Simulation summary

## (N2Se2S)(CF3SO3) (#14)
BSE on r2SCAN results
N K-edge linear dichroism: 10.85 Mb
energy of the first N K-edge peak below the conduction band minimum (BSE): 2.8 eV

## CuInSeS (#9)
DFT (r2SCAN) results
bulk elastic modulus: 67 GPa

## ErWC2 (#62)
r2SCAN, from the Fermi surface results
mean intraband plasma frequency: 3.32 eV

## Sr4NiZn3 (#25)
DFT (r2SCAN) results
theoretical bandgap energy: 0.00 eV

## Th2GeSi (Pmc21)
DFT (r2SCAN) results
atomic volume: 25.1 A^3/atom

## CaZnSeS (#156)
hybrid DFT (HSE06) results
theoretical E_g^dir: 2.65 eV
theoretical band gap with SOC: 2.52 eV

## MgZnTe2 (#115)
r2SCAN+rVV10 results
lattice thermal conductivity along the a axis at 300 K from the Boltzmann transport equation with r2SCAN: 12.40 W/(m K)
lattice thermal conductivity along the b axis at 300 K (BTE, r2SCAN): 12.40 W/(m K)
lattice thermal conductivity κ_L in the c direction at 300 K from the phonon BTE with the r2SCAN functional: 10.64 W/(m K)
phonon mean-free-path at a normalised accumulated thermal conductivity of 0.5 at 300 K (Peierls–Boltzmann equation, r²SCAN): 228.5 nm
r2SCAN-BTE orientationally averaged lattice thermal conductivity at 300 K in the isotopically pure limit: 12.25 W/(m K)
relative weight of four-phonon processes in the scattering of heat-conducting phonons at 300 K (r2SCAN Boltzmann transport): 21.1 %

## V4SiC2 (#63)
DFT (r2SCAN) results
ratio of the two largest principal plasma energies (smaller/larger): 0.92
fraction of incident solar radiation absorbed by a flat surface: 42 %
visible light transmission (VLT) at 10 nm film thickness: 24 %
LSPR quality factor −ε′/ε″ (λ = 633 nm): 0.04
reflectance (633 nm): 56 %
polarization contrast in reflectance at 633 nm: 8 points

## LaSeS (#14), (112) facet
r2SCAN+rVV10 results
work function: 3.96 eV

## CdInAsS (#31)
DFT (r2SCAN) results
net magnetization: 0.00 μB/atom

## CrZr2O6 (P-1)
r2SCAN+U results
net magnetization: 0.22 μB/atom

## Sc2O2S (#194)
r2SCAN with independent particles and HSE06's gap results
Abbe number (ν_d): 19.5
spread in the absorption edge across light polarizations: 0.48 eV
independent-particle electronic dielectric constant: 5.55
maximum theoretical power conversion efficiency (PCE) of a solar absorber layer 500 nm thick: 0.2 %
absorption coefficient at 589 nm: 0.00 per μm

## CaV4O6 (C2/c)
r2SCAN+U results
site magnetic moment (max.): 2.00 μ_B
volume magnetization μ_0M: 0.00 T
magnetic energy difference ΔE = E_other − E_FM (lowest-energy other order): -141 meV per magnetic atom

## Ca3Nb6O11 (#164)
DFT (r2SCAN) results
ε_∞ (r2SCAN): 6.70

## FePt4 (#87)
DFT (r2SCAN) results
net magnetization: 0.96 μB/atom

## Cd4TeSe3 (#160), (11-20) facet
r2SCAN+rVV10 results
E_surf: 0.42 J m-2

## Cu2InBS4 (#82)
AMSET without the carriers' screening of phonons (r2SCAN's bands fitted to HSE06's, with spin-orbit coupling) results
electron mobility at 900 K (AMSET): 52 cm² V⁻¹ s⁻¹
maximum n-type power factor at 900 K (AMSET): 6.0 μW/(cm K²)
AMSET-predicted Seebeck coefficient α at 900 K for 10¹⁹ cm⁻³ electron doping: -267 uV/K
peak n-type ZT at 900 K with an assumed lattice thermal conductivity: 0.43
AMSET-calculated n-type mobility at 900 K along the axis with the second-highest mobility: 53 cm² V⁻¹ s⁻¹
Fröhlich scattering rate for electrons in the pristine material at 900 K: 95.3 per ps

## Ta4NbB6 (#65)
DFT (r2SCAN) results
atomic volume: 10.7 A^3/atom

## HoRh6Ge4 (#187), (11-21) facet
DFT (r2SCAN) results
E_surf: 1.79 J m-2

## Sc2TiO5 (#36), temperature: 300, mass of: Ti, mass: 300.0
Boltzmann equation in r2SCAN, with Ti's mass set to 300 results
relative coherence contribution to the lattice thermal conductivity at 300 K (BTE, r2SCAN, one element's mass changed): 6.97 %
4-phonon to total scattering rate ratio τ_4ph⁻¹/τ_tot⁻¹ for heat-carrying modes with one element's mass rescaled (phonon BTE, r2SCAN, 300 K): 9.8 %
mean free path Λ_50 at which the normalized cumulative κ_lat reaches 0.5 (r²SCAN BTE, one element's mass modified, T = 300 K): 61.5 nm
κ_L along a at 300 K (BTE, r2SCAN, one element's mass modified): 8.87 W/(m K)
b-axis lattice thermal conductivity at 300 K (BTE, r2SCAN) with the atomic mass of one element changed: 5.06 W/(m K)
c-axis lattice thermal conductivity at 300 K from the Boltzmann transport equation in r2SCAN with the atomic mass of one element altered: 6.24 W/(m K)

## Zn4Te3Se (#160)
a calculation of effective masses (r2SCAN on HSE06's structure, without spin-orbit coupling) results
VB1–VB2 splitting at the VBM: 0.00 eV

## NbS (P-6m2)
DFT (r2SCAN) results
300 K resistivity of 8-nm-wide square nanowires from r2SCAN, corrected for spin-orbit interaction where applicable: 18.7 uOhm cm
r2SCAN Drude scattering time τ of electrons at 300 K, including any SOC correction: 7.1 fs
electron-phonon resistivity at 77 K in the Ziman approximation: 2.09 uOhm cm
ħω_p (r2SCAN, incl. any SOC correction): 6.09 eV
d ln ρ_e-ph/dT at T = 300 K (r2SCAN, SOC-corrected where applicable): 0.390 % per K
resistivity anisotropy ρ_max/ρ_min (r2SCAN, with any spin-orbit correction): 1.81

## MgAl6O10 (#8), wavelength: 193, thickness: 2000, diameter: 80, bias: 5, gap: HSE06, bands: semilocal, hole mobility: 3.9
HSE06, without spin-orbit coupling results
remark: with an input set by hand
theoretical absorber energy bandgap (E_g) in the photodiode: 5.53 eV

## Zn2PbSiAs4 (I-4)
perturbation theory (r2SCAN) results
ε_∞ (AMSET input): 16.1